DFT results

low-density amorphous InGaZnO$_{4}$ (5.24 g/cm³), O atom (bonded to 2 In, 1 Ga and 1 Zn at 1.89 to 2.31 Å), undefected host, quenched structure no. 7 / r2SCAN (remark: such values missed their lab check; a learned potential made the glass; the sign means little, as η is near 1) / ¹⁷O C_Q -2.03 MHz / asymmetry η$_{Q}$ of the quadrupole coupling tensor 0.97